First-principles data

amorphous InGaZnO4 with 6.9 OH per nm², etch step *Ga + *OH + HF(g) → *Ga-F + H2O(g) (HF turning OH into H2O, with its F going to Ga), 1.16 nm² cell
functional: r2SCAN+rVV10
remark: one patch of a glass that a learned potential made; the surface is metastable, as it has a lower form
ZPE(TS) − ZPE(adsorbed state): 0.05 eV
ZPE correction to E<sub>TS</sub> (referenced to separated reactants): 0.10 eV
zero-point vibrational energy correction to the adsorption energy before reaction: 0.05 eV
zero-point contribution to the reaction energy with reactants and products both at infinite separation: 0.00 eV